Calculated properties

Crystal & Symmetry & System & Theory & Remark & Result & experiment \\
\hline
tetragonal N$_{3}$Sc$_{2}$Y & P4/mmm & - & PBEsol & - & a 3.270 angstrom; lattice parameter c 13.79 angstrom & - \\
Cs2SnBr3I3 & Fmm2 & Se substituting for Br (site 2 of 2), 1 in 12 & PBE & - & a 11.56 angstrom; unit cell dimension b 11.92 angstrom; lattice parameter c 11.68 angstrom; average distance from the impurity site to its closest neighbour 2.563 angstrom; atomic volume change ΔΩ/Ω$_{0}$ 0.572 % & - \\
orthorhombic CaSnSr & Pnma & yttrium substitutional on strontium (Y$_{\mathrm{Sr}}$), 25% Y & PBEsol & - & a 8.000 angstrom; unit cell dimension b 5.055 angstrom; lattice parameter c 9.610 angstrom; mean distance between the dopant and its 11 nearest neighbours 3.612 angstrom; atomic volume change ΔΩ/Ω$_{0}$ -4.182 % & - \\
Ga2Al2PSb3 & R3m & - & PBEsol & - & a 4.231 angstrom; lattice parameter c 41.47 angstrom & - \\
hexagonal C$_{2}$SiTi & P6$_{3}$mc & - & PBEsol & - & a 3.222 angstrom; lattice parameter c 10.27 angstrom & - \\
Ga7AlP3As5 & Pm & Si substituting for Ga (site 4 of 7), 14.3% Si & PBEsol & - & a 6.799 angstrom; unit cell dimension b 3.976 angstrom; lattice parameter c 13.01 angstrom; mean distance between the dopant and its 4 nearest neighbours 2.398 angstrom; atomic volume change ΔΩ/Ω$_{0}$ -0.191 % & - \\
trigonal CdMg$_{2}$O$_{4}$Zn & P3m1 & - & PBEsol & - & a 3.325 angstrom; lattice parameter c 10.78 angstrom & - \\
trigonal GaIn$_{2}$N$_{4}$Sc & P3m1 & - & PBEsol & - & a 3.445 angstrom; lattice parameter c 11.01 angstrom & - \\
chalcopyrite ZnGeP2 & I-42d & - & r²SCAN & - & a 5.444 angstrom; lattice parameter c 10.72 angstrom & a = 5.465, c = 10.708 Å (chalcopyrite, single crystal) \\
trigonal TaTe$_{4}$Ti & P$\bar{3}$m1 & - & PBE+D3(BJ) & - & a 3.670 angstrom; lattice parameter c 12.99 angstrom & - \\
trigonal AlAsIn$_{2}$Sb$_{2}$ & P3m1 & under +2% of biaxial strain in the (0001) plane (on the ordered crystal's own axes) & PBEsol & - & a 4.516 angstrom; lattice parameter c 10.70 angstrom & - \\
hexagonal Mo$_{3}$RbTe$_{3}$ & P6$_{3}$/m & - & PBEsol & - & a 9.825 angstrom; lattice parameter c 4.571 angstrom & a = 9.76, c = 4.6 Å \\
monoclinic Ge$_{2}$Si$_{3}$ & Cm & phosphorus substitutional on silicon (P$_{\mathrm{Si}}$) (site 4 of 6), 1 in 18 & r²SCAN & doubtful & a 12.93 angstrom & - \\
SnGeSe4 & C2/m & - & PBE+D3(BJ) & - & a 13.47 angstrom; unit cell dimension b 3.728 angstrom; lattice parameter c 6.457 angstrom; density 5.890 g/cm^3; average nearest-neighbour interatomic distance 2.608 angstrom; conventional unit cell angle β 118.1 deg & - \\
trigonal CNTa$_{4}$ & P$\bar{3}$m1 & molybdenum substitutional on tantalum (Mo$_{\mathrm{Ta}}$) (next to 3 C), 1 in 16 & PBEsol & - & a 3.092 angstrom; lattice parameter c 9.663 angstrom; mean distance between the dopant and its 3 nearest neighbours 2.144 angstrom; atomic volume change ΔΩ/Ω$_{0}$ -0.571 % & - \\
monoclinic Se (elemental selenium) & C2 & - & r2SCAN+D3(BJ) & - & a 7.488 angstrom; unit cell dimension b 4.327 angstrom; lattice parameter c 5.021 angstrom; density 4.835 g/cm^3; average nearest-neighbour interatomic distance 2.383 angstrom; average distance d$_{avg}$ from Se to the 2 nearest atoms 2.383 angstrom & Se (phase not stated): density 4.81 g/cm³ (printed as specific gravity) \\
tetragonal HfTiO$_{4}$ (hafnium titanate) & I$\bar{4}$m2 & niobium substitutional on titanium (Nb$_{\mathrm{Ti}}$), under -1.6% of biaxial strain in the (001) plane, 1 in 5 & PBEsol & - & a 3.823 angstrom; lattice parameter c 10.34 angstrom; mean distance between the dopant and its 6 nearest neighbours 1.986 angstrom; atomic volume change ΔΩ/Ω$_{0}$ 1.034 % & - \\
ZrNiGeSi & Pm & Sb substituting for Si (4-fold site), 12.5% Sb & PBEsol & - & a 6.123 angstrom; unit cell dimension b 3.022 angstrom; lattice parameter c 6.798 angstrom; mean distance between the dopant and its 4 nearest neighbours 2.555 angstrom; atomic volume change ΔΩ/Ω$_{0}$ 2.143 % & - \\
CuBS2 & I-42d & Ge substituting for B, 1 in 8 & r²SCAN & - & a 5.028 angstrom; lattice parameter c 9.329 angstrom; mean distance between the dopant and its 4 nearest neighbours 2.351 angstrom; atomic volume change ΔΩ/Ω$_{0}$ 4.918 % & - \\
rhombohedral Ge$_{7}$Si$_{3}$ & R3m & - & PBE & - & a 4.013 angstrom; lattice parameter c 49.05 angstrom & - \\
rhombohedral ZnGeN$_{2}$ (zinc germanium dinitride) & R3m & antimony substitutional on germanium (Sb$_{\mathrm{Ge}}$), 1 in 7 & PBEsol & - & a 3.235 angstrom; atomic volume change ΔΩ/Ω$_{0}$ 3.077 % & - \\
rhombohedral PbS$_{2}$Zn & R3m & - & r²SCAN & - & a 3.894 angstrom; lattice parameter c 22.05 angstrom; density 5.794 g/cm^3; average nearest-neighbour interatomic distance 2.459 angstrom; closest atom–atom distance 2.365 angstrom & - \\
molysite (iron trichloride) & - & - & rVV10 & not the ground state & a 6.112 angstrom; lattice parameter c 17.21 angstrom; density 2.902 g/cm^3; average nearest-neighbour interatomic distance 2.410 angstrom; mean interlayer spacing ⟨d⟩ 5.737 angstrom & a = 6.06 Å (hR8, hexagonal axes), density 2.9 g/cm³ (given as specific gravity) \\
trigonal AsCoNiSb & P3m1 & - & PBEsol & - & a 3.725 angstrom; lattice parameter c 5.029 angstrom; density 8.638 g/cm^3; average nearest-neighbour interatomic distance 2.432 angstrom; closest atom–atom distance 2.394 angstrom & - \\
trigonal CMoNTi & P3m1 & fluorine substitutional on carbon (F$_{\mathrm{C}}$) (site 2 of 2), 1 in 8 & r²SCAN & - & a 2.931 angstrom; lattice parameter c 11.09 angstrom; mean distance between the dopant and its 6 nearest neighbours 2.322 angstrom; atomic volume change ΔΩ/Ω$_{0}$ 0.893 % & - \\
orthorhombic CaSe$_{4}$Zn$_{3}$ & Amm2 & - & PBE & - & a 4.187 angstrom; unit cell dimension b 10.10 angstrom; lattice parameter c 10.47 angstrom; density 4.140 g/cm^3; average nearest-neighbour interatomic distance 2.516 angstrom; closest atom–atom distance 2.452 angstrom & - \\
trigonal AlGe$_{6}$Si$_{5}$ & P3m1 & close pair & PBE & - & a 8.008 angstrom; lattice parameter c 9.754 angstrom; d$_{min}$(Al–Al) 2.595 angstrom & - \\
Ag2O & P42/nnm & under -0.8% of biaxial strain in the (001) plane & PBEsol & - & a 4.666 angstrom & - \\
trigonal C$_{4}$N$_{4}$Ta$_{3}$VZr$_{4}$ & P3m1 & - & PBEsol & - & a 6.080 angstrom; lattice parameter c 5.724 angstrom & - \\
trigonal GaIn$_{3}$Se$_{2}$Te$_{2}$ & P3m1 & - & PBE+D3(BJ) & - & a 4.122 angstrom; lattice parameter c 16.75 angstrom & - \\
monoclinic Al$_{5}$As$_{4}$P & Cm & tin substitutional on arsenic (Sn$_{\mathrm{As}}$) (site 2 of 2), 1 in 12 & PBE & - & a 7.011 angstrom; unit cell dimension b 20.29 angstrom; lattice parameter c 4.040 angstrom; mean distance between the dopant and its 4 nearest neighbours 2.627 angstrom; atomic volume change ΔΩ/Ω$_{0}$ 1.926 % & - \\
LiAg & - & (001) film, about 9 Å thick & PBE & - & a 4.732 angstrom; unit cell dimension b 4.732 angstrom; average nearest-neighbour interatomic distance 2.777 angstrom; out-of-plane distance between the outermost atoms 7.713 angstrom & - \\